Calculated properties

indium phosphide (InP) by GW (G0W0@PBEsol) → theoretical minimum vertical band gap 0.868 eV; vs measured: band gap 1.35 eV (300 K)
Al4As3Sb (space group P-43m, #215) by PBEsol+D3(BJ) → average volume per atom 23.8 Å3/atom